DFT results

| Crystal | Space group | Case | Functional | Remark | Result |
|---|---|---|---|---|---|
| amorphous InGaZnO4 cooled from the melt at 270 K/ps | - | H atom (neighbours Zn at 1.69 Å (which has 4 O), In at 1.94 Å (5 O); nearest O at 2.39 and 2.48 Å) at an O vacancy holding one H (charge 0; as H on metal; the missing O was bonded to 1 In, 1 Ga and 1 Zn; nearest metals Zn at 1.7 Å, In at 2.1 Å, Ga at 2.5 Å, Zn at 3.2 Å and Zn at 3.5 Å) | LAK on r²SCAN geometries | not checked against measurements; a learned potential made the glass; this form is never the stable one in HSE06 | isotropic part of the ¹H hyperfine tensor 8.5 MHz; smallest-magnitude principal value of the ¹H hyperfine tensor 7.6 MHz; ¹H A-tensor principal value (middle by absolute value) 7.7 MHz; ¹H A-tensor principal value (largest by absolute value) 10.2 MHz |
| Hf0.5Zr0.5O2 (polar orthorhombic, No. 29) doped with La and Ta on 3.12% and 3.12% of the cation sites respectively | - | σ = 0, one Hf15Zr15LaTaO64 SQS supercell, coherent polarization reversal with polar/spacer layer exchange | HSE06 on r²SCAN+rVV10 geometries | another path to the same state is lower | computed E_g (at the transition state) 5.7 eV |
| gas-phase reaction BH2(OiPr) → BH2(OH) + propene | - | - | ωB97M-V//PBE0-D3(BJ) | not checked against measurements | ΔH_298K for the reaction 69.3 kJ/mol; Δ_rG (298 K, 1 bar) 19 kJ/mol; Δ_rG (500 K, 1 bar) -16 kJ/mol; Δ_rG (700 K, 1 bar) -51 kJ/mol |
| fcc Cu(110) roughened by a compact island of about half a monolayer of its own atoms | - | lateral cell area of 108 Å² | PBEsol + Boltzmann transport | the same calculation in r2SCAN missed its lab check | 1 − p, with p the Fuchs specularity parameter (0 for specular reflection) 0.327; surface-scattering contribution to the resistivity–thickness product per surface, thick-film limit, averaged over current directions 4.29 μΩ cm nm; Δρ·d per surface, thick-film limit, I ∥ [1-10] 2.97 μΩ cm nm; Δρ·d per surface, thick-film limit, I ∥ [001] 5.60 μΩ cm nm |
| amorphous Ta2O5 surface bearing 4.7 OH groups per nm² | - | reaction O-H* + Mo(cht)(CO)3 → O-Mo(CO)3(cht·H)* (Mo(cht)(CO)3 = tricarbonyl(cycloheptatriene)molybdenum), 1.27 nm² supercell | optB88-vdW//r²SCAN+rVV10 | r2SCAN+rVV10 missed its lab check on barriers; one patch of a glass that a learned potential made; the saddle may be that of another motion; the slab has a lower form | activation barrier relative to the adsorbed state 1.28 eV; transition-state energy relative to the separated reactants -0.26 eV |
| H_i close to the Si(001)–Si3N4 boundary | - | 0.3 Å into the Si from interface 2, bonded to 1 N at charge +1, bonded to 1 N at charge -1 | r2SCAN | one site in one model; shallow levels aren't counted; the H stays a proton, with its electrons on the stack's own atoms | most stable defect charge state with the Fermi energy at the top of the silicon valence band 1 e; stable defect charge at the n-type limit of the Si gap (E_F = E_CBM) 0.00 e |
| the aqueous cleavage of the Si-N bond of Si(NH2)3-NHSi(OH)3 (a cluster model of silicon nitride) by acid hydrolysis with H3O⁺ | - | 3 further explicit waters, etchant at 1 mol/L, associative path | r²SCAN-D4/SMD//B3LYP-D4 | this method missed its lab check | fourth transition-state free energy with respect to infinitely separated reactants (3 hydrogen transfers, 25 °C) -32.4 kJ/mol; ΔG of adduct intermediate IM4 with respect to the separate reactants at 25 °C -59.9 kJ/mol; ΔG(TS5) vs. separated reactants (H transfer, 25 °C) -54.7 kJ/mol; free-energy difference at 25 °C (fifth intermediate, an adduct, minus separated reactants) -56.9 kJ/mol; Gibbs energy ΔG of transition state 6 (silicon–nitrogen bond cleavage) at 25 °C referenced to the reactants at infinite separation -38.2 kJ/mol; relative Gibbs energy of the post-reaction complex (25 °C, separated reactants as zero) -138.9 kJ/mol |
| gas-phase DEA reaction IrOBr + e⁻ → IrO + Br⁻ | - | - | CCSD(T)//ωB97X-D3(BJ) | not checked against measurements; some of this molecule's thresholds have a large triples correction; spin-contaminated; a ground state's spin is unsure | thermodynamic threshold energy at 0 K 0.44 eV |
| In-Ga-Zn oxide (amorphous, 1:3:6 metal atomic ratio) | - | Ga atom (bonded to 4 O at 1.83 to 1.89 Å), pristine structure from quench run 3 | HSE06 on r²SCAN geometries | such values missed their lab check; a learned potential made the glass | ⁷¹Ga quadrupole coupling C_Q (eQV_zz/h) 16.6 MHz |
| Al(CH3CH(CH2)CH3)3* + TiF4* → Al(CH3CH(CH2)CH3)3F* + TiF3* on the Al-terminated Al3Ti(110) surface | - | - | optB88-vdW//rev-vdW-DF2 | this method puts whole depositions too far uphill | reaction energy at infinite separation of the adsorbed species 0.19 eV |
| zinc blende ZnO with Na on 25% of the cation sites and Ga on 25% of the cation sites | - | stress-free, one quasi-random Zn24Na12Ga12O48 cell | LDA | not checked against measurements | lattice parameter a 4.575 angstrom |
| Mo3Al | Pm-3n | off-center C on Al's site | LAK + defect scattering theory | not checked against measurements; another form has nearly the same energy | Δρ_0/c in the dilute limit 17.1 μΩ cm per at.% |
| monoclinic P21/c HfO2 | - | in-plane cell vectors of the polar phase's (001) plane scaled by -3% biaxial strain, own orientation of lowest energy | r²SCAN+rVV10 | - | mean net Bader charge of Hf 2.71 e; mean net Bader charge of O -1.36 e |
| pristine W(110) | - | surface W atom (bonded to H and 10 W, and to C of the adsorbate; level with the adsorbate-free surface's top heavy atom; one of 4 alike) beside reacted InMe3 (split into CH3In (on W) and 2 × CH3 (on W)), surface coverage 0.88 nm⁻² | r²SCAN ΔSCF on r²SCAN+rVV10 geometries | its lab check passed, but had no case like this; other products may be lower | E_B(W 4f7/2) (E_F = 0, calibrated to one experimental line) 31.25 eV; W 4f7/2 binding energy shift relative to the substrate peak -0.14 eV; initial-state component of the W 4f7/2 binding energy shift with respect to the substrate line 0.06 eV; ΔBE_final(W 4f7/2) vs. substrate peak -0.20 eV |
| Cu2O(100) with a bridging OH density of 5.6 nm⁻², as a model of the native oxide on Cu | - | tricarbonyl(trimethylenemethane)ruthenium adsorbed on a full inhibitor layer of acetylacetone (enol) (bound by Hacac + OH* → C5H7O2* + H2O; 2.8 per nm²), less one molecule per cell,, 1.43 nm² supercell, gas pressure 10 Pa | transition-state theory on optB88-vdW//r²SCAN+rVV10 | not checked against measurements; with estimated vibrations | log10 of the equilibrium fractional coverage of the molecular (non-dissociated) precursor state at 250 °C, ignoring its reactions -6.7 |
| ferroelectric o-phase (Pca21) Hf0.5Zr0.5O2 (001) layer between two grounded N-terminated TaN (111) contacts | - | 8 cation planes thick, ordered alloy, rock-salt TaN strained to fit the film, abrupt single-domain model, polarization counted from cubic fluorite, polarity named as it started, at the interface that the polarization points away from | r²SCAN+rVV10 | not checked against measurements; the film didn't stay uniform, so its phase and any polarization are only the starting ones; an electrode reconstructed; the film reconstructed here | areal density of contacts between zirconium in the film and tantalum in the electrode 5.0 per nm²; shortest Zr(film)–Ta(electrode) distance 3.24 angstrom; mean contact distance between the film's zirconium and the electrode's tantalum atoms 3.77 angstrom |
| gas-phase dissociation Zn(OEt) → Zn + OEt | - | - | r²SCAN-D4//ωB97X-D3(BJ) | not checked against measurements; a structure keeps a stray imaginary mode | D_0 1.22 eV |
| the reaction Ru(CH2CHCHCH2)(CO)2* → Ru(CO)2* + CH2CHCHCH2* on Ru(0001) | - | - | harmonic transition-state theory on optB88-vdW//rev-vdW-DF2 | the same calculation in rev-vdW-DF2 missed its lab check on barriers; the saddle has no imaginary mode on a rigid slab | lg(k_fwd/s⁻¹) at 200 °C 9.1; lg(k_fwd/s⁻¹) at 300 °C 9.8; lg(k_fwd/s⁻¹) at 400 °C 10.2; log10(k_rev/s⁻¹) at 300 °C, per site at unit coverages 8.4 |
| rhodium | Fm-3m | randomly placed interstitial B atoms, concentration of 12.0 per 100 host sites | PBEsol | - | typical nearest-neighbour B–B separation 2.89 angstrom; typical shortest B–Rh distance for each B atom 2.00 angstrom; typical nearest-neighbour Rh–Rh separation 2.61 angstrom |
| Me-amd* + N2H4* → HMe-amd* + NH2NH* on the Ni(111) surface | - | HMe-amd: N,N'-dimethylacetamidine, Me-amd: N,N'-dimethylacetamidinate | harmonic transition-state theory on optB88-vdW//rev-vdW-DF2 | the same calculation in rev-vdW-DF2 missed its lab check on barriers | log10 of the forward reaction rate per site in s⁻¹ at unit coverages and 200 °C 6.0; log10 of the forward reaction rate per site in s⁻¹ at unit coverages and 300 °C 6.9; log10 of the forward reaction rate per site in s⁻¹ at unit coverages and 400 °C 7.5; log10(k_rev/s⁻¹) at 300 °C, per site at unit coverages 7.0 |
| SiO2 (amorphous, densified) | - | one NH3 molecule, lowest-energy solute site in one amorphous cell, centred 2.07 Å from the nearest atom of the solute-free host, minimum solute–host separation r(H–O) = 1.91 Å | r²SCAN on r²SCAN+rVV10 geometries | not checked against measurements; the glass is a bond-switching model | incorporation energy relative to the isolated gas species (negative if bound) -0.52 eV |
| RhCl(PF3) + N2O → RhOCl(PF3) + N2 (O transfer, gas phase) | - | - | transition-state theory with Eckart tunneling on PW6B95-D3(BJ)//ωB97X-D3(BJ) | the same calculation in ωB97M-V missed its lab check on rates | log10 of the high-pressure-limit rate constant (cm³ molecule⁻¹ s⁻¹) at 100 °C -23.4; log10 of the high-pressure-limit rate constant (cm³ molecule⁻¹ s⁻¹) at 200 °C -21.3; log10 of the high-pressure-limit rate constant (cm³ molecule⁻¹ s⁻¹) at 300 °C -19.9; log10 of the high-pressure-limit rate constant (cm³ molecule⁻¹ s⁻¹) at 400 °C -18.9 |
| amorphous Al2O3 surface bearing 7.2 OH groups per nm² | - | reaction Mo(MeCp)(CO)2(NO) → Mo(MeCp)(CO)(NO)* + CO (Mo(MeCp)(CO)2(NO) = dicarbonyl(methylcyclopentadienyl)(nitrosyl)molybdenum) at a full inhibitor layer of (dimethylamino)trimethylsilane (bound by SiMe3(NMe2) + H* → SiC3H9* + C2H7N; 2.7 per nm²), 1.11 nm² supercell | r²SCAN+rVV10 | an unconfirmed saddle; one patch of a glass that a learned potential made; the slab has a lower form | interatomic distance between the reacting molybdenum and oxygen atoms at the transition state 2.51 angstrom; interatomic distance between the reacting molybdenum and carbon atoms at the transition state 3.01 angstrom |
| CoSi2(111) without adsorbates, its outer trilayer consisting of one Co plane between two Si planes | - | C atom (bonded to 3 F and C; 2.7 Å above the adsorbate-free surface's top heavy atom) of intact adsorbed hexafluoroacetylacetone (enol), surface coverage 0.91 nm⁻² | r²SCAN ΔSCF on r²SCAN+rVV10 geometries | its lab check passed, but had no case like this | E_B(C 1s) (E_F = 0, calibrated to one experimental line) 291.39 eV |